First-principles data

Q: What does HSE06 hybrid DFT give for K2NiF5 in P4/mmm?
A: The average volume per atom is 16.7 Å^3/atom.

Q: What does r2SCAN+U give for orthorhombic potassium vanadium oxide KVO₃ in Cmcm?
A: The enthalpy of formation is -2.42 eV atom⁻¹.
As measured, KVO3 (orthorhombic, Pbcm) has a formation enthalpy of -1170 kJ/mol.